Computed values

r2SCAN on r2SCAN+rVV10 geometries predicts that an F atom (bonded to Ta; F-Ta 1.84 Å) of intact adsorbed TaF5 on amorphous SiO2 with 4.1 OH per nm² (coverage 0.69 per nm²) (remark: one small patch, and a learned potential made the glass; the surface is metastable, as it has a lower form) has a Bader charge of F (ground state) of -0.61 e, a Bader charge of F (with the core hole, counting its charge) of 0.08 e and an adsorbate's gain of Bader electrons with the core hole (which overstates the charge transfer) of 0.12.
r2SCAN ΔSCF on r2SCAN+rVV10 geometries predicts that a surface O atom (bonded to 2 Ru, and to Si of the adsorbate; 0.5 Å above the adsorbate-free surface's top heavy atom) beside reacted SiMe2Cl2 (split into C2H6ClSi (on O and Ru) and Cl (on Ru)) on Ru(0001) slab with an ordered (2×2) overlayer of O adatoms in threefold hcp positions (¼ monolayer) (coverage 0.99 per nm²) (remark: its lab check passed, but had no case like this; other products may be lower) has a core-level O 1s binding energy (from the Fermi level, calibrated to one measured line) of 530.58 eV.
PBE0-D3(BJ)//ωB97X-D3(BJ) gives the post-reaction complex for the gas-phase ligand metathesis Pt(CH2CHCH2)2 + SiH2Cl2 → Pt(CH2CHCH2)Cl + SiH2ClCH2CHCH2 (singlet) (remark: not checked against measurements) an enthalpy at 298 K relative to the separated reactants of -43.0 kJ/mol.
LAK ΔSCF on r2SCAN geometries gives an O atom (neighbours Zn at 1.94 Å (which has 3 O), In at 2.07 Å (6 O), In at 2.10 Å (5 O); 2.61 Å from the defect) at interstitial H (charge -1; as H on metal; nearest metals Zn at 1.8 Å, In at 1.9 Å, Zn at 2.5 Å, Ga at 2.8 Å and In at 3.1 Å) in amorphous InGaZnO4 of low density (5.53 g/cm³) (remark: not checked against measurements; a learned potential made the glass; usually not the lowest form at this charge; without the cell's charged background, about 0.2 eV higher per unit of positive charge) a core-level O 1s binding-energy shift (relative to its element's mean in the defect-free film) of -0.79 eV.
rev-vdW-DF2 gives NH2 adsorbed on Mo(110) precovered with 7.1 F per nm² (1.12 nm² cell) a net Bader charge on the adsorbate of -0.37 e, a work function change on adsorption of -0.38 eV and a highest harmonic wavenumber of the adsorbate of 3414 cm-1.
r2SCAN+rVV10 gives wurtzite-type Al0.75Sc0.25N containing 8.33 at.% substitutional phosphorus on an anion basis (stress-free, one quasi-random Al36Sc12P4N44 cell, single domain) (remark: not checked against measurements) an elastic constant C11 of 310 GPa, an elastic constant C12 of 149 GPa, an elastic constant C13 of 111 GPa, an elastic constant C33 of 248 GPa and an elastic constant C44 of 97 GPa.
PBEsol on rescaled r2SCAN geometries (VASP) predicts that Hf on Si's site at the triple Shockley stacking fault (5,3) on (0001) in SiC in P63mc (4H polytype, Zhdanov numbers counted towards the Si face, charge 0, relative to its cubic site in the bulk) (remark: not checked against measurements) has a site energy (0.9 Å from the fault's middle towards the anion face, in cubic stacking) of 0.152 eV, a site energy (1.6 Å from the fault's middle towards the cation face, in hexagonal stacking) of 0.200 eV and a site energy (4.1 Å from the fault's middle towards the cation face, in cubic stacking) of 0.013 eV.
hybrid DFT (HSE06) gives interstitial O in monoclinic HfO2 in P21/c (in its lowest form at each charge) (remark: not checked against measurements) a lowest principal value of the elastic dipole (positive if it expands the crystal) (charge 0) of 2.4 eV, a middle principal value of the elastic dipole (positive if it expands the crystal) (charge 0) of 4.8 eV and a highest principal value of the elastic dipole (positive if it expands the crystal) (charge 0) of 6.2 eV.
transition-state theory on r2SCAN+rVV10 gives the reaction [C3H4F3S]* + MoCl5 → Cl* + [C3H4F3S]MoCl4 at a full inhibitor layer of CF3C2H4SH (bound by CF3C2H4SH + NH2* → C3H4SF3* + NH3; 3.4 per nm²), less one molecule per cell, on amorphous Si3N4 surface with 4.3 NH2 nm⁻² and 4.3 NH nm⁻² (1.16 nm² cell, gas at 10 Pa) (remark: not checked against measurements; its edge-sharing tetrahedra may be unusually reactive; one patch of a glass that a learned potential made; the reference layer relaxed to a lower form; the slab has a lower form; with estimated vibrations) a log10 of the prefactor of the reaction from the adsorbed state in s⁻¹ (400 °C) of 13.2 and a log10 of the rate constant of the reaction from the adsorbed state in s⁻¹ (400 °C) of 3.8.
ωB97M-V//ωB97X-D3(BJ) gives the gas-phase protolysis Rh(acac)(cod) + N2H4 → Rh(NH2NH)(cod) + Hacac (Hacac: acetylacetone (enol), acac: acetylacetonate, cod: 1,5-cyclooctadiene) (remark: this method missed its lab check on transition metals' reaction enthalpies) a reaction enthalpy at 298 K of 103.7 kJ/mol, a Gibbs energy of reaction at 100 °C and 1 bar of 93.7 kJ/mol, a Gibbs energy of reaction at 200 °C and 1 bar of 90.6 kJ/mol, a Gibbs energy of reaction at 300 °C and 1 bar of 87.4 kJ/mol and a Gibbs energy of reaction at 400 °C and 1 bar of 84.0 kJ/mol.
rev-vdW-DF2 + harmonic transition-state theory gives inward diffusion of O at the Si-terminated NbSi2(10-12) surface (the most weakly bound atom of an adsorbed layer of 4.9 O atoms/nm² (5 per cell), with the others left on the surface, from its most stable site on the surface to that up to 2.15 Å deep) (remark: not checked against measurements; a lower route may have been missed; the saddle leads to a state with another adatom moved) a log10 of the rate constant in s⁻¹ (200 °C) of -7.1, a log10 of the rate constant in s⁻¹ (300 °C) of -3.5 and a log10 of the rate constant in s⁻¹ (400 °C) of -1.1.
DFT (r2SCAN) predicts that CaCu5-type Cu5La (remark: not checked against measurements) has a share of the Fermi surface area (open sheets) of 77 %, a share of the Fermi surface area (closed electron pockets) of 20 % and a share of the Fermi surface area (closed hole pockets) of 4 %.
B2GP-PLYP-D3(BJ)//ωB97X-D3(BJ) predicts that the gas-phase dissociative electron attachment e⁻ + NiCp2 → NiCp + Cp⁻ (remark: not checked against measurements) has a thermochemical threshold energy at 0 K of 1.17 eV.
B2GP-PLYP-D3(BJ)//ωB97X-D3(BJ) gives gaseous PO (name: phosphorus monoxide) (remark: not checked against measurements) a vertical ionization energy of 8.41 eV, an adiabatic ionization energy of 8.38 eV, a vertical electron affinity of 0.93 eV, an adiabatic electron affinity of 1.06 eV and an anion vertical detachment energy of 1.12 eV.
rev-vdW-DF2 predicts that the band of the bend of NH bonded to Mo and Si (the higher in wavenumber of 2 such; one mode per cell) at the reacting site after the step N-H* + MoO2Cl2 → N-MoO2Cl* + HCl on Si(100)-(2×1), with one NH2 and one H on each dimer, and every NH2 on the same side of the row (1.2 nm² cell) (remark: the product may have lower forms) has a harmonic wavenumber of 1147 cm-1.
DFT (r2SCAN) predicts that an O atom (bonded to 2 In and 2 Zn; 2.65 Å from the defect) at an O vacancy holding two H (charge +2; as one H on metal and a hydroxyl; the missing O was bonded to 3 In and 1 Zn; nearest metals Zn at 1.9 Å, In at 2.1 Å, In at 2.2 Å, In at 2.4 Å and In at 3.6 Å) in amorphous In-Ga-Zn-O (In:Ga:Zn = 4:1:1) (remark: not checked against measurements; a learned potential made the glass; without the cell's charged background, about 0.2 eV higher per unit of positive charge; with the core hole its sign may differ) has an initial-state O 1s binding-energy shift (relative to its element's mean in the defect-free film) of -0.49 eV and an initial-state O 1s binding-energy shift (relative to the same atom without the defect) of -0.05 eV.
r2SCAN+rVV10 predicts that the etch reaction Co(s) + 2 HCl(g) + CO(g) → CoCl2(CO)(g) + H2(g) of elemental Co in bulk form in P63/mmc (remark: another spin state is close in energy) has an overall reaction energy per atom removed of 0.12 eV.
PBE0-D3(BJ)/SMD//B3LYP-D4 gives H2O2-mediated Si–Si oxidation in water at the Si(OH)2-Si edge unit of a Si(100) cluster model (ten-atom Si cage, dangling bonds saturated with hydrogen) (3 further explicit waters, etchant at 1 mol/L, an alternative to the lowest path found, multistep oxidation) (remark: this method missed its lab check) a Gibbs energy barrier at 25 °C (largest rise from the reactants or any minimum reached first) of 74.4 kJ/mol.
DFT (r2SCAN) gives the [110]-axis ATGB with a 12.7° tilt angle and (-6 6 7)/(-7 7 5) boundary planes in CsCl-structure RuAl (remark: not checked against measurements) a grain boundary energy of 1.38 J/m².
hybrid DFT (HSE06) predicts that Mg_Hf in ordered Hf0.5Zr0.5O2 in Pc (net spin 1 μB at charge -1 and 0 μB at charge -2) (remark: one charge is never the lowest (negative U); from an extrapolated curve; such values missed their lab check) has a relaxation energy (charge -1, from the geometry of charge -2) of 1.21 eV and a Huang Rhys factor (charge -1, from the geometry of charge -2) of 32.
DFT (r2SCAN) gives Cl_i defect in amorphous In-Ga-Zn oxide, cation ratio In:Ga:Zn = 1:4:1 (charge -1, as a chloride ion, with Cl bonded to Ga at 2.40 Å, In at 2.63 Å, In at 2.91 Å) (remark: a learned potential made the glass) a highest harmonic wavenumber of the defect's atoms, with the host held of 253 cm-1 and a Bader charge of that Cl of -0.68 e.
scalar-relativistic ωB97M-V predicts that the zinc–silver neutral-atom pair in isolation (lowest electronic state found, relative to the separate atoms) (remark: not checked against measurements) has an interaction energy (0.7 Å apart) of 638.7 eV, an interaction energy (0.8 Å apart) of 389.0 eV, an interaction energy (0.9 Å apart) of 245.3 eV, an interaction energy (1 Å apart) of 157.2 eV, an interaction energy (1.1 Å apart) of 101.4 eV and an interaction energy (1.2 Å apart) of 64.42 eV.
r2SCAN+rVV10//rev-vdW-DF2 predicts that Si-terminated TaSi2(10-12) with an adlayer of Br atoms (1.53 nm² cell) (remark: not checked against measurements) has a mean formation energy per adsorbate (0.7 per nm², against Br2(g)) of -2.11 eV, a mean formation energy per adsorbate (2.6 per nm², against Br2(g)) of -2.13 eV, a mean formation energy per adsorbate (3.9 per nm², against Br2(g)) of -2.10 eV, a mean formation energy per adsorbate (5.2 per nm², against Br2(g)) of -2.07 eV and a mean formation energy per adsorbate (6.5 per nm², against Br2(g)) of -1.97 eV.
B2GP-PLYP-D3(BJ)//ωB97X-D3(BJ) gives gaseous AsHCl2 (name: dichloroarsine) a vertical ionization energy of 10.35 eV.